Calculated properties

| formula | space group | method | result |
|---|---|---|---|
| LaZn$_{4}$Ga$_{2}$ | Cmmm, No. 65 | r2SCAN | Ga 4s PDOS per atom integrated over occupied states 1.3; barycentre of the filled part of the Ga 4s band referenced to the Fermi energy -6.97 eV; Ga 4p PDOS per atom integrated over occupied states 2.9; barycentre of the filled part of the Ga 4p band referenced to the Fermi energy -3.12 eV |
| La$_{8}$CuIn$_{2}$ | C2/m, No. 12 | r2SCAN | In 5s PDOS per atom integrated over occupied states 1.1; barycentre of the filled part of the In 5s band referenced to the Fermi energy -5.40 eV; In 5p PDOS per atom integrated over occupied states 2.1; barycentre of the filled part of the In 5p band referenced to the Fermi energy -1.42 eV |
| Sn$_{2}$Sb$_{2}$Se$_{5}$ | P$\bar{3}$m1, No. 164 | r2SCAN+rVV10 | Sn 5s PDOS per atom integrated over occupied states 1.9; DOS-weighted average of E − E$_{VBM}$ over occupied Sn 5s states -6.02 eV; Sn 5p PDOS per atom integrated over occupied states 1.8; Sb 5s PDOS per atom integrated over occupied states 1.9; DOS-weighted average of E − E$_{VBM}$ over occupied Sb 5s states -8.83 eV; Sb 5p PDOS per atom integrated over occupied states 2.5 |
| Ni$_{2}$Rh$_{2}$GeSi | Pmc2$_{1}$, No. 26 | r2SCAN | Ni 3d PDOS per atom integrated over occupied states 8.9; barycentre of the filled part of the Ni 3d band referenced to the Fermi energy -2.01 eV; Rh 4d PDOS per atom integrated over occupied states 8.4; barycentre of the filled part of the Rh 4d band referenced to the Fermi energy -2.71 eV; Ge 4s PDOS per atom integrated over occupied states 1.4; barycentre of the filled part of the Ge 4s band referenced to the Fermi energy -9.92 eV |
| NaMgBO$_{3}$ | C2/c, No. 15 | r2SCAN | B 2p PDOS per atom integrated over occupied states 1.1; DOS-weighted average of E − E$_{VBM}$ over occupied B 2p states -4.84 eV; O 2p PDOS per atom integrated over occupied states 5.2; DOS-weighted average of E − E$_{VBM}$ over occupied O 2p states -3.11 eV |
| RbVS$_{3}$ | Cmc2$_{1}$, No. 36 | r2SCAN+rVV10 | Rb 4p PDOS per atom integrated over occupied states 6.0; DOS-weighted average of E − E$_{VBM}$ over occupied Rb 4p states -10.11 eV; V 3d PDOS per atom integrated over occupied states 3.7; DOS-weighted average of E − E$_{VBM}$ over occupied V 3d states -2.82 eV; S 3p PDOS per atom integrated over occupied states 4.6; DOS-weighted average of E − E$_{VBM}$ over occupied S 3p states -2.33 eV |
| YCoB2 | Pnma | r2SCAN | Y 4d PDOS per atom integrated over occupied states 2.1; DOS-weighted average of E − E$_{VBM}$ over occupied Y 4d states -2.95 eV; Co 3d PDOS per atom integrated over occupied states 7.8; DOS-weighted average of E − E$_{VBM}$ over occupied Co 3d states -1.97 eV; B 2p PDOS per atom integrated over occupied states 2.6; DOS-weighted average of E − E$_{VBM}$ over occupied B 2p states -3.90 eV |
| ordered CaSe$_{0.75}$S$_{0.25}$ | P2/c, No. 13 | r2SCAN+rVV10 | Se 4p PDOS per atom integrated over occupied states 5.4; DOS-weighted average of E − E$_{VBM}$ over occupied Se 4p states -1.50 eV; S 3p PDOS per atom integrated over occupied states 5.4; DOS-weighted average of E − E$_{VBM}$ over occupied S 3p states -1.77 eV |
| MnNb3S6 | P6322 | r2SCAN | Mn 3d PDOS per atom integrated over occupied states 5.3; barycentre of the filled part of the Mn 3d band referenced to the Fermi energy -3.27 eV; Nb 4d PDOS per atom integrated over occupied states 4.1; S 3p PDOS per atom integrated over occupied states 4.5; barycentre of the filled part of the S 3p band referenced to the Fermi energy -3.82 eV |
| C14H12N4 | P-1 | r2SCAN+rVV10 | C 2p PDOS per atom integrated over occupied states 2.8; DOS-weighted average of E − E$_{VBM}$ over occupied C 2p states -5.51 eV; H 1s PDOS per atom integrated over occupied states 0.7; DOS-weighted average of E − E$_{VBM}$ over occupied H 1s states -6.59 eV; N 2p PDOS per atom integrated over occupied states 3.7; DOS-weighted average of E − E$_{VBM}$ over occupied N 2p states -4.49 eV |
| BaIn$_{6}$Sn | P4/mmm, No. 123 | r2SCAN | Ba 5p PDOS per atom integrated over occupied states 6.0; barycentre of the filled part of the Ba 5p band referenced to the Fermi energy -14.66 eV; In 5s PDOS per atom integrated over occupied states 1.2; barycentre of the filled part of the In 5s band referenced to the Fermi energy -5.52 eV; In 5p PDOS per atom integrated over occupied states 2.1; barycentre of the filled part of the In 5p band referenced to the Fermi energy -3.09 eV |
| TiRhIrIn | I-4m2 | r2SCAN | Ti 3d PDOS per atom integrated over occupied states 2.7; barycentre of the filled part of the Ti 3d band referenced to the Fermi energy -2.67 eV; Rh 4d PDOS per atom integrated over occupied states 8.4; barycentre of the filled part of the Rh 4d band referenced to the Fermi energy -2.85 eV; Ir 5d PDOS per atom integrated over occupied states 8.1; barycentre of the filled part of the Ir 5d band referenced to the Fermi energy -3.07 eV |